Computed values

When the aqueous equilibrium [AlF(H2O)5]²⁺ ⇌ [AlF(OH)(H2O)4]⁺ + H⁺ is calculated with r²SCAN-D4/SMD//B3LYP-D4 with 12 explicit outer waters (remark: the same calculation in ωB97M-V/SMD missed its lab check; the method's mean absolute error on like measurements is 2.6 log units), the acid ionization constant (pK_a) at 25 °C is 3.9. When ML GeSe (structure type: SnS) (at +1% biaxial strain, in a form with the cell's two metals shifted opposite ways, on the polar form's lattice) is calculated with r²SCAN+rVV10 (remark: not checked against measurements), the energy measured from that of the polar phase is 220.29 meV per 4-atom cell. We ran HSE06 on Cl_O in ferroelectric lithium tantalate (R3c) (remark: a further charge may be stable; this method missed its lab check) and found that its most positive stable charge is 1 e and its lower limit of the stable charge states is 0.00 e. We ran PBEsol ΔSCF on r²SCAN+rVV10 geometries on a Cl atom (bonded to Al; accepting an H bond from O) of intact adsorbed AlMe2Cl on (0001) surface of α-quartz (SiO2) with 9.7 geminal silanol groups per nm² (coverage 0.70 per nm²) (remark: not checked against measurements) and found that its core-level Cl 2p3/2 binding-energy shift (relative to Cl bonded to Al in gaseous AlMe2Cl) is -1.11 eV. When an I atom (bonded to Hf, and to Mo of the surface) of intact adsorbed HfI4 on pristine molybdenum (110) substrate (coverage 0.89 per nm²) is calculated with r²SCAN ΔSCF on r²SCAN+rVV10 geometries (remark: not checked against measurements; partly dissociated, with a bond stretched by over 18%), the ΔBE(I 3d5/2) vs. I bonded to Hf in HfI4(g) (adsorbate-free surface work function Φ added) is -1.67 eV, the I 3d5/2 XPS shift due to initial-state effects, relative to Hf-bound I in HfI4 vapor, after adding the work function of the surface without adsorbate is 0.58 eV and the final-state contribution to the I 3d5/2 core-level shift relative to I bonded to Hf in gas-phase HfI4, with the work function of the adsorbate-free surface added is -2.25 eV. We ran HSE06-D3(BJ)//r²SCAN+rVV10 with a CCSD(T) cluster correction on the reaction SiH3CH3(g) + H* → SiH2CH3* + H2(g) (exchange with a surface group; the two bonds swap partners) at a surface Si atom on H-covered Si(001)-2×1 (2.36 nm² cell) (remark: not checked against measurements) and found that its reactant Ead (negative for exothermic adsorption) is -0.31 eV, its E_rxn (non-interacting reactants to non-interacting products) is -0.20 eV, its reaction energy ΔEr before product desorption, referenced to the separated reactants is -0.26 eV and its gaseous product desorption energy is 0.05 eV. We ran r2SCAN on an O atom (bonded to 1 Ga and 2 Zn; to 1 In, 1 Ga and 2 Zn without the defect; 3.02 Å from the defect) at an O vacancy (charge 0; the missing O was bonded to 1 In and 2 Zn; nearest metals In at 2.0 Å, Zn at 2.2 Å, Zn at 2.6 Å, Ga at 3.1 Å and Ga at 3.3 Å) in amorphous InGaZnO4 with a low mass density of 4.75 g cm⁻³ (remark: such values missed their lab check; a learned potential made the glass; includes a lasting rearrangement of the glass) and found that its ¹⁷O NMR quadrupolar coupling parameter C_Q is 3.94 MHz and its asymmetry ηQ of the quadrupole coupling tensor is 0.22. We ran ωB97M-V//ωB97X-D3(BJ) on gaseous GeCp(OH) (name: (cyclopentadienyl)(hydroxo)germanium) and found that its energy of the rearranged cation relative to the cation at the neutral geometry is -0.53 eV. We ran HSE06 + Boltzmann transport with a constant mean free path on beta-ZrSi (Cmcm) (r2SCAN structure, axes c < a < b) (remark: the same calculation in r2SCAN missed its lab check) and found that its apparent carrier conc. n_Hall at 295 K (from magnitude of avg. RH) is 0.580 ×10²² cm⁻³ and its Hall mobility μH at 295 K per nanometer of mean free path is 4.51 cm2/V·s. We ran HSE06 on r²SCAN geometries on a Ga atom (bonded to 4 O; to 5 O without the defect; 3.23 Å from the defect) at interstitial H (charge +1; as a hydroxyl; nearest metals Zn at 2.4 Å, Zn at 2.5 Å, Zn at 2.6 Å, Zn at 2.8 Å and Zn at 2.9 Å) in In-Ga-Zn oxide (amorphous, 1:3:6 metal atomic ratio) (remark: such values missed their lab check; a learned potential made the glass; includes a lasting rearrangement of the glass) and found that its ⁷¹Ga quadrupole coupling C_Q (eQV_zz/h) is 24.2 MHz. We ran HSE06 on r²SCAN geometries on a Zn atom (bonded to 3 O and 1 H; to 4 O without the defect; 1.66 Å from the defect) at an O vacancy holding one H (charge -1; as H on metal; the missing O was bonded to 2 Ga and 2 Zn; nearest metals Ga at 1.3 Å, Zn at 1.8 Å, Zn at 2.1 Å, Zn at 3.2 Å and Zn at 3.4 Å) in amorphous Ga-Zn oxide (Ga:Zn = 1:1) (remark: such values missed their lab check; a learned potential made the glass; metals trap two of the electrons, and in HSE06 such forms are almost never as stable as charge +1) and found that its ⁶⁷Zn quadrupole coupling constant (C_Q) is 25.6 MHz. We ran HSE06 ΔSCF on r²SCAN geometries on an O atom (of a hydroxyl; neighbours Zn at 2.08 Å (which has 5 O), Zn at 2.10 Å (4 O), In at 2.35 Å (3 O); H at 0.969 Å; 0.97 Å from the defect) at interstitial H (charge -1; as a hydroxyl; nearest metals Zn at 2.3 Å, Zn at 2.5 Å, Zn at 2.6 Å, In at 2.9 Å and Zn at 2.9 Å) in In-Ga-Zn oxide (amorphous, 1:1:2 metal atomic ratio) (remark: a learned potential made the glass; it may ionize in a larger cell; metals trap two of the electrons, and in HSE06 such forms are almost never as stable as charge +1; includes a lasting rearrangement of the glass; without the cell's charged background, about 0.2 eV higher per unit of positive charge) and found that its XPS chemical shift ΔEb of the O 1s level relative to its mean in the defect-free film is 1.21 eV. When fluorine atom replacing selenium in a free-standing GaSe monolayer is calculated with rev-vdW-DF2, the preferred charge state when the Fermi level lies at the middle of the band gap is 1 e. We ran ωB97M-V//ωB97X-D3(BJ) on removal of one neutral fluorine atom from TiOF⁺ in vacuum to leave TiO⁺ (remark: not checked against measurements) and found that its fragmentation energy at 0 K is 4.75 eV. When the gas-phase dissociative ionization e⁻ + GaMe2(NH2) → GaMe(NH2) + CH3⁺ + 2 e⁻ is calculated with B2GP-PLYP-D3(BJ)//ωB97X-D3(BJ) (remark: not checked against measurements), the thermochemical onset at 0 K is 13.01 eV. We ran HSE06 (partly with r²SCAN force constants) + T-matrix and Boltzmann transport on P on Sn's site in rutile SnO2 (P42/mnm) (charge +1, no free-carrier scattering, 1e20 defects/cm³, averaged over directions) (remark: the same calculation in r2SCAN missed its lab check on dopants that give free carriers; the defect's scattering is probably a little low) and found that its phonon heat conductivity at a temperature of 200 K is 54.6 W/(m K), its phonon heat conductivity at a temperature of 400 K is 27.3 W/(m K) and its phonon heat conductivity at a temperature of 600 K is 18.3 W/(m K). We ran ωB97M-V//ωB97X-D3(BJ) on gaseous AlF3(NHMe2) (name: (dimethylamine)trifluoroaluminium) (remark: not checked against measurements; the ion is at best metastable) and found that its vertical electron detachment energy of the weakly bound anionic fragment complex is 2.35 eV. We ran r2SCAN on Cu interstitial in a-GeSe2 (charge -1, mean over cells' lowest sites) (remark: a learned potential made the glass; the guest binds to a flaw of the glass in some cells) and found that its q_Bader(Cu) is 0.39 e and its N↑ − N↓ is 0 Bohr magnetons. We ran CCSD(T)//PBE0-D3(BJ) on the gas-phase reaction SnEt4 + HF → SnEt3F + C2H6 (remark: not checked against measurements) and found that its ΔH_rxn at 298 K is -95.1 kJ mol⁻¹. We ran RPBE on rescaled r²SCAN geometries on a free-standing 0.42 nm thick (110) film of Al (Fm-3m) (3 atomic layers, 300 K, current along [1-10]) (remark: not checked against measurements) and found that its width-normalized ballistic conductance is 9.37 G₀/nm, its ballistic Landauer conductance per cross-sectional area G/A is 1.69 ×10¹⁵ S/m², its ballistic conductance per area normalized to the bulk value is 1.17 and its electrical conductivity normalized to the bulk value for the same constant relaxation time is 1.03. When AlO adsorbate on RuAl(100), Al-terminated is calculated with rev-vdW-DF2 (remark: this method missed its lab check), the formation energy E_f with respect to solid aluminum and gaseous H2O and H2 is -1.19 eV. We ran PBEsol on a pseudomorphically strained Ru thin film on an adsorbate-free ZrN(100) substrate (remark: the same calculation in r2SCAN+rVV10 missed its lab check on wetting; a stack has a lower form in a 2×2 cell) and found that its energy per atom to add ML 2, referenced to strain-free bulk metal is 0.30 eV and its energy per atom to add ML 3, referenced to strain-free bulk metal is 0.33 eV. We ran HISS on a vacancy of Si in zinc-blende SiGe (F-43m) (an ordered alloy, net spin 2 μB at charge -2 and 1 μB at charge -3) (remark: the spin is unsure; one charge would lose its carrier to a band; such values missed their lab check) and found that its Franck–Condon shift dFC in charge state -2, from the geometry of charge state -3 is 0.18 eV, its dimensionless Huang–Rhys coupling constant S for the defect relaxing in charge state -2 from its charge -3 geometry is 15, its effective vibrational quantum ħΩ at charge -2 along the generalized coordinate Q between charge states -2 and -3 is 13 meV, its Franck–Condon shift dFC in charge state -3, from the geometry of charge state -2 is 0.18 eV, its dimensionless Huang–Rhys coupling constant S for the defect relaxing in charge state -3 from its charge -2 geometry is 14 and its effective vibrational quantum ħΩ at charge -3 along the generalized coordinate Q between charge states -2 and -3 is 13 meV. We ran RPBE//r²SCAN+rVV10 on the etch reaction MgO(s) + 2 HCl(g) + CO(g) → MgCl2(CO)(g) + H2O(g) of bulk solid MgO (Fm-3m) (remark: only r2SCAN+rVV10 has a lab check's verdict) and found that its overall reaction energy per removed atom is 0.27 eV. We ran spin-polarized r²SCAN+rVV10 on geometries relaxed without spin on a shorted capacitor of polar (Pca21) HfO2 (001) between N-ended VN(111) electrodes (8 cation planes thick, rock-salt VN strained to fit the film, abrupt single-domain model, polarization counted from cubic fluorite) (remark: the same calculation in HSE06 missed its lab check; an electrode reconstructed) and found that its electron barrier Φe at the interface with negative bound polarization charge is 2.61 eV, its electron injection barrier at the electrode to which the polarization points is 4.20 eV, its p-type SBH (polarization away from the interface) is 2.46 eV and its hole barrier height for polarization directed toward the interface is 0.87 eV. We ran r²SCAN+rVV10 on initially unpassivated tungsten (110) surface with fluorine adsorbed to an areal density of 28.3 atoms/nm² (0.85 nm² cell) (remark: a rebuilt layer, which a real surface needn't reach) and found that its number of broken back bonds per cell is 12. When an O atom (bonded to 3 In and 1 Zn; 2.86 Å from the defect) at an O vacancy holding one H (charge +1; as H on metal; the missing O was bonded to 3 In and 1 Zn; nearest metals Zn at 1.8 Å, In at 2.1 Å, In at 2.5 Å, In at 2.6 Å and Zn at 3.6 Å) in In-Ga-Zn oxide (amorphous, 3:1:2 metal atomic ratio) is calculated with r2SCAN (remark: not checked against measurements; a learned potential made the glass; without the cell's charged background, about 0.2 eV higher per unit of positive charge; with the core hole its sign may differ), the initial-state O 1s core-level binding energy shift relative to the O average in the defect-free film is 0.34 eV and the O 1s binding energy shift without final-state effects, relative to the same atom in the absence of the defect is 0.24 eV. We ran r2SCAN on H interstitial in amorphous Ga-Zn-O (Ga:Zn = 1:5) (charge -1, as a hydroxyl whose O is bonded to Ga at 1.86 Å, Zn at 2.05 Å, with the next O 2.12 Å from H) (remark: a learned potential made the glass; this method's wavenumbers just missed their lab check) and found that its O-H stretching mode frequency (harmonic) is 3431 1/cm, its bond length d(O-H) is 0.983 Å and its net Bader charge of H is 0.62 e. When BF3/m-HfO2(-111), hydroxylated (terminal OH: 2.3 nm⁻², bridging OH: 2.3 nm⁻², H2O: 2.3 nm⁻²) (coverage 0.76 per nm², intact) is calculated with HSE06-D3//r²SCAN+rVV10 (remark: not checked against measurements; a bond of the surface opens), the adsorption energy E_ads (negative = exothermic) is -1.92 eV. When HfCl4 adsorbate on a clean GaN(10-10) substrate (coverage 1.01 per nm², intact) is calculated with RPA@PBEsol//r²SCAN+rVV10 (remark: not checked against measurements), the adsorption energy E_ads (negative = exothermic) is -3.64 eV. We ran PBE0-D3(BJ)//ωB97X-D3(BJ) on gaseous Mo(O)Et⁻ (triplet, anion of: ethyloxomolybdenum) (remark: a ground state's spin is unsure) and found that its quintet–triplet electronic energy gap (EQ − ET) is -0.13 eV. We ran harmonic transition-state theory on r²SCAN+rVV10//rev-vdW-DF2 on HCl* dissociation into Cl* and H* on N-covered Rh(111) (6.0 N atoms nm⁻²) (1.01 nm² cell) (remark: the same calculation in rev-vdW-DF2 missed its lab check on clean surfaces' barriers; the layer has a lower arrangement that the search missed; the layer rearranges into a lower form than its reference; the slab's lower magnetic state isn't used) and found that its log10 kf(200 °C) in s⁻¹ is 13.0, its log10 kf(300 °C) in s⁻¹ is 13.0 and its log10 kf(400 °C) in s⁻¹ is 13.0.